Simulation summary

formula  case  theory  remark  result
gas-phase protolysis Ir(cod)Cp + HI → Ir(cod)I + CpH  cod: 1,5-cyclooctadiene  PW6B95-D3(BJ)//ωB97X-D3(BJ)  the same calculation in ωB97M-V missed its lab check on activation energies; the saddle lies below the separated products  activation enthalpy ΔH‡ at 298 K for the singlet pathway from isolated reactants 68.5 kJ mol⁻¹
the gas-phase protolysis Ru(Me-amd)2(CO)2 + H2O2 → Ru(Me-amd)(OOH)(CO)2 + HMe-amd  HMe-amd: N,N'-dimethylacetamidine, Me-amd: N,N'-dimethylacetamidinate  ωB97M-V//ωB97X-D3(BJ)  this method missed its lab check on activation energies; the saddle lies below the separated products  activation enthalpy ΔH‡ at 298 K for the singlet pathway from isolated reactants 21.2 kJ mol⁻¹
the gas-phase abstraction Pt(acac)2 + NH2 → Pt(CH3C(O)CHC(CH2)O)(acac) + NH3  acac: acetylacetonate  PBE0-D3(BJ)//ωB97X-D3(BJ)  the same calculation in ωB97M-V missed its lab check on activation energies  doublet TS enthalpy relative to isolated reactants (T = 298 K) 9.2 kJ mol⁻¹
gas-phase abstraction Ru(CH2CHCHCH2)(PhEt) + NH2 → Ru(cyclo[C(CHCH3)CHCHCHCHCH])(CH2CHCHCH2) + NH3  PhEt: ethylbenzene  PW6B95-D3(BJ)//ωB97X-D3(BJ)  the same calculation in ωB97M-V missed its lab check on activation energies  doublet TS enthalpy relative to isolated reactants (T = 298 K) 8.3 kJ mol⁻¹
gas-phase protolysis Pt(CH3)2(cod) + HN(CH3)2 → Pt(N(CH3)2)(CH3)(cod) + CH4  cod: 1,5-cyclooctadiene  ωB97M-V//ωB97X-D3(BJ)  this method missed its lab check on activation energies  activation enthalpy ΔH‡ at 298 K for the singlet pathway from isolated reactants 154.5 kJ mol⁻¹
the gas-phase protolysis MoO2Cl2 + CH3SH → MoO2(CH3S)Cl + HCl  -  CCSD(T)//ωB97X-D3(BJ)  the same calculation in ωB97M-V missed its lab check on activation energies; its basis overbinds saddles with such heavy atoms, so the barrier is probably too low  activation enthalpy ΔH‡ at 298 K for the singlet pathway from isolated reactants 52.3 kJ mol⁻¹
gas-phase abstraction Mo((CH3)3CN)2Cl2 + H → Mo(CH3C(CH2)(CH3)N)((CH3)3CN)Cl2 + H2  -  PBE0-D3(BJ)//ωB97X-D3(BJ)  the same calculation in ωB97M-V missed its lab check on activation energies  doublet TS enthalpy relative to isolated reactants (T = 298 K) 29.0 kJ mol⁻¹
gas-phase silylation Co(acac)2 + SiHCl3 = Co(SiCl3)(acac) + Hacac  Hacac: acetylacetone (enol), acac: acetylacetonate  PW6B95-D3(BJ)//ωB97X-D3(BJ)  not checked against measurements; the saddle lies below the separated products  298 K activation enthalpy along the spin-quartet route from the free reactants 130.8 kJ mol⁻¹
CoCl2 + SiH2Cl2 → Co(SiHCl2)Cl + HCl (silylation, gas phase)  -  r2SCAN-D4//ωB97X-D3(BJ)  not checked against measurements  298 K activation enthalpy along the spin-quartet route from the free reactants 134.5 kJ mol⁻¹
ligand-exchange pathway from WCl5 + GeH4 to WHCl4 + GeH3Cl in the gas phase  -  CCSD(T)//ωB97X-D3(BJ)  not checked against measurements; strong spin-orbit coupling is left out; its basis overbinds saddles with such heavy atoms, so the barrier is probably too low  doublet TS enthalpy relative to isolated reactants (T = 298 K) 67.9 kJ mol⁻¹
the gas-phase protolysis Si(CH3)(OH)3 + H2O → Si(OH)4 + CH4  -  ωB97M-V//ωB97X-D3(BJ)  this method missed its lab check on activation energies  activation enthalpy ΔH‡ at 298 K for the singlet pathway from isolated reactants 152.6 kJ mol⁻¹
the gas-phase protolysis Ni(acac)2 + HI → Ni(acac)I + Hacac  Hacac: acetylacetone (enol), acac: acetylacetonate  PW6B95-D3(BJ)//ωB97X-D3(BJ) (ωB97X-V for some structures)  the same calculation in ωB97M-V missed its lab check on activation energies; the saddle lies below the separated products; a ground state's spin is unsure  298 K activation enthalpy for the triplet channel measured from the separated-reactant asymptote -9.5 kJ mol⁻¹